The etch step (*O)2SiF2 + NH3(g) → (*O)SiF2(NH2) + *OH (NH3 breaking the Si-O back bond; once the site has reacted with 1 HF) on amorphous SiO2 with 4.1 OH per nm² (at the Si that starts bonded to F at 1.57, F at 1.58, O at 1.59 and O at 1.61 Å, whose 1.59 Å bond breaks, 1.45 nm² cell) was studied in rev-vdW-DF2//r²SCAN+rVV10 (remark: r2SCAN+rVV10 missed its lab check on barriers; a higher saddle may lie on the way; one patch of a glass that a learned potential made; one site of one small amorphous model; other bonds change too; the saddle covers only part of the step; the surface is metastable, as it has a lower form), where its activation barrier (from the adsorbed state) equals 1.27 eV, its transition-state energy (relative to the separated reactants) equals 0.48 eV and its reverse barrier equals 0.52 eV.

The etch step (*Si)SiHCl2 + H2O(g) → *SiH + SiHCl2(OH)(g) (H2O breaking the last Si-Si back bond) on (111) surface of silicon with every outermost atom terminated by a single hydrogen atom (1.15 nm² cell) was studied in RPBE//r²SCAN+rVV10 (remark: r2SCAN+rVV10 missed its lab check on barriers), where its activation barrier (from the adsorbed state) equals 1.45 eV, its transition-state energy (relative to the separated reactants) equals 1.50 eV, its reverse barrier (from the adsorbed products) equals 2.32 eV and its overall barrier (largest rise from any state to a later one, desorption included) equals 1.50 eV.